Simulation summary

[optB88-vdW//rev-vdW-DF2] BH₂OC(CH₃)(CHC(CH₃)(O))(ads) on Rh(211) (remark: the same calculation in rev-vdW-DF2 missed its lab check; some starts fell apart, so it may be short-lived): binding energy to the surface (negative if bound) = -2.43 eV, formation energy relative to BH₃(g), H₂O(g), CH₄(g) and H₂(g) = 1.04 eV
[DD-RSH-CAM] Al₇BN₈ (Cm), vanadium on the Al site, ordered alloy, Wyckoff position 4b, coordinated by 4 N at an average distance of 1.90 Å (remark: a charge may not be stable; this method missed its lab check on levels): free-to-bound emission linewidth at 300 K (electron capture in charge state +1) = 0.73 eV
[rev-vdW-DF2] direct dissociation of SiC* to adsorbed C and adsorbed Si over Ir(211): breaking C-Si bond distance at the TS = 2.68 Å, TS imaginary mode frequency with a frozen slab (absolute value) = 209 1/cm, net adsorbate charge at the transition state from Bader analysis = 0.45 e, ΔZPE‡ (forward) = -0.02 eV
[ωB97M-V//ωB97X-D3(BJ)] gas-phase dissociation ZnMe(OCH2CF3)⁺ → Zn(OCH2CF3)⁺ (rearranged) + CH3 (remark: not checked against measurements): dissociation energy at 0 K = 1.92 eV
[HSE06-D3(BJ)//r2SCAN+rVV10] Si0.5Ge0.5(100)-(2×1), with one F on each dimer atom, etch step F2(g) → F (on a further Si) + F (on its neighbour Ge and a further Si), with the surface's Ge-Si parted (the first reaction of F2 near the Ge-Ge back bond of (*Ge)GeF3; once the site has reacted with 2 F2), 1.22 nm² cell (remark: r2SCAN+rVV10 missed its lab check on barriers; another bond may react more easily; one random arrangement of the alloy; the saddle may be that of another motion): intrinsic activation energy (relative to the adsorbed reactant) = -0.01 eV, energy of the transition state relative to the isolated reactants = 0.01 eV, energy barrier for the back reaction = 5.51 eV, overall barrier (largest rise from any state to a later one) = 0.02 eV
[ωB97M-V/C-PCM//B3LYP-D4] the aqueous cleavage of the Si-Cl bond of SiCl3-Cl by F⁻, 3 further explicit waters, etchant at 1 mol/L, associative path (remark: this method missed its lab check; the change with temperature is unreliable; rough, as its top isn't a saddle): per-bond log10 TST rate (rate in s⁻¹) for 1 M etchant at T = 80 °C = 5.1
[TASK on r2SCAN geometries] SiGe (F-43m) with N on 3.12% of the Si sites (7.3×10²⁰ cm⁻³), ordered alloy, periodic array of neutral dopants, at the undoped r2SCAN lattice, no spin-orbit coupling (remark: not checked against measurements): conduction-band velocity normalised to the undoped value, after correction for supercell folding, at the energy to which one electron per dopant would fill the band = 0.82, spectral weight of the unfolded conduction band at the level corresponding to one electron per dopant = 62 %, N character of the conduction band at the Fermi level corresponding to one electron per dopant = 6.3 %, replaced-atom character of the undoped conduction band at the energy corresponding to a filling of one electron per dopant = 1.5 %
[transition-state theory on r2SCAN+rVV10] clean W(110), reaction Ru(EtCp)2 → Ru(EtCp)* + EtCp* (Ru(EtCp)2 = bis(ethylcyclopentadienyl)ruthenium) at a full inhibitor layer of bis(dimethylamino)dimethylsilane (bound by SiMe2(NMe2)2 → SiC4H12N* + C2H6N*; 1.3 per nm²), 1.48 nm² supercell, gas pressure 10 Pa (remark: not checked against measurements; from a constrained structure, not a true saddle; the inhibitors move aside, over an unknown barrier; with estimated vibrations): log10 A (s⁻¹), reaction from the adsorbed state, 250 °C = 12.6, log10 of the forward rate constant from the adsorbed state (s⁻¹) at 250 °C = -9.9